Calculated properties

We ran r2SCAN meta-GGA on HgCu2SiSeS2Te (space group #8) ([100] axis strained uniaxially by -1%) and found that its volume is 22.1 Å³/atom. When NbMo2W (space group Ama2) is calculated with r²SCAN+SOC, the volume is 16.5 Å³/atom.